First-principles data

We ran GGA-PBEsol on half-Heusler HfNiSi and found that its bulk modulus K is 168 GPa.